Simulation summary

- atomic chlorine adsorbed on the GaAs(110) surface with one OH on each topmost Ga atom and one H on each topmost As atom, adsorbate density 0.74 nm^-2: r2SCAN+rVV10 (remark: a bond of the surface opens) shortest Cl-Ga bond length between adsorbate and surface 2.19 Å